Cs₅AuBr₄ (I4/mmm) was studied in PET-OMat-S (machine-learned potential), where its E_form equals -1.6 eV per atom.
Within MACE-MPA-0 (machine-learned potential), BaSr3Te4 (P4/mmm) is found to have an E_form of -1.8 eV per atom.
Within PET-OMat-S (machine-learned potential), Ti₃Cu₂Al₃ (P3m1) is found to have an E_form of -0.1 eV per atom.
Within PBEsol, Sr₂Cu₃O₅ (Cmmm) is found to have an E_form of -1.5 eV per atom.
Hg₄SSeTe₂ (Amm2) was studied in r2SCAN+SOC, where its E_form equals -0.2 eV per atom.
InGa₃P₃Sb (P3m1) was studied in PET-OMat-S (machine-learned potential), where its E_form equals -0.2 eV per atom.
Sc₆Ga₂N (Fm-3m) was studied in BLYP (remark: doubtful: it includes the strain energy of another functional's geometry), where its E_form equals -0.8 eV per atom.
HfPt₂Cu (I4/mmm) was studied in r2SCAN, where its E_form equals -0.9 eV per atom.
LaCa (R-3m) was studied in MACE-MPA-0 (machine-learned potential), where its E_form equals 0.1 eV per atom.
BaNb2O6 (C2/m) was studied in PBEsol, where its E_form equals -2.9 eV per atom.
Within BEEF-vdW, La2Ir (Pnnm) is found to have an E_form of -0.6 eV per atom.
Within PBEsol, Cs₃RbK₂Au₃Cl₃ (Cm) is found to have an E_form of -1.0 eV per atom.
Within PET-OMat-S (machine-learned potential), CsRb₂TlCl₆ (R3) is found to have an E_form of -1.6 eV per atom.
Within PBEsol, BaCaMg₆La₄ (I4/mmm) is found to have an E_form of -0.1 eV per atom.
SrMgAl2Ge2 (P-3m1) was studied in PBEsol+SOC (remark: doubtful: it includes the strain energy of another functional's geometry), where its E_form equals -0.3 eV per atom.
BeZn₂Se₃ (P3m1) was studied in r2SCAN, where its E_form equals -0.8 eV per atom.
Within PBEsol, ordered Sn₀.₅Si₂.₅C (Amm2) is found to have an E_form of 0.3 eV per atom.
Within rVV10, YZnPS (R-3m) is found to have an E_form of -1.2 eV per atom.
GaPd₂Cu (Fm-3m) was studied in r2SCAN+rVV10, where its E_form equals -0.5 eV per atom.
HfZrPb (P4/nmm) was studied in LDA (remark: doubtful: it includes the strain energy of another functional's geometry), where its E_form equals -0.2 eV per atom.
Nb₈AlGaGe₂ (P422) was studied in r2SCAN, where its E_form equals -0.4 eV per atom.
Cd₃ZnS₃Te (R3m) was studied in PET-OMAD-S (machine-learned potential), where its E_form equals -0.6 eV per atom.
Within PET-OMat-S (machine-learned potential), Zr₂AlC MAX phase (P6₃/mmc) is found to have an E_form of -0.7 eV per atom.
Cs₂FBr (R-3m) was studied in MS2 (remark: doubtful: it includes the strain energy of another functional's geometry), where its E_form equals -2.2 eV per atom.
Within MS2, Al₂B₆N₅P₃ (P3m1) (remark: doubtful: it includes the strain energy of another functional's geometry) is found to have an E_form of -0.6 eV per atom.
TaV5C3 (R3) was studied in MS0 (remark: doubtful: it includes the strain energy of another functional's geometry), where its E_form equals -0.5 eV per atom.
Within r2SCAN, BaPbHf₂O₆ (Imm2) is found to have an E_form of -3.2 eV per atom.
Within PBEsol, InCoCu₂Sn₈ (I4/mmm) is found to have an E_form of 0.0 eV per atom.
Within LDA, NaRbSeO₄ (I-4) (remark: doubtful: it includes the strain energy of another functional's geometry) is found to have an E_form of -1.5 eV per atom.
Within SevenNet-l3i5 (machine-learned potential), YCuSnS₃ (P2₁/m) is found to have an E_form of -1.1 eV per atom.
ordered HfTe₂.₅Se₀.₅ (Pm) was studied in BEEF-vdW, where its E_form equals -0.6 eV per atom.
In experiments on Mg2C3 (Pnnm), the formation enthalpy is 80 kJ/mol, or 0.166 eV/atom (298 K). Mg₂C₃ (C2/m) was studied in LDA (remark: doubtful: it includes the strain energy of another functional's geometry), where its E_form equals 0.2 eV per atom.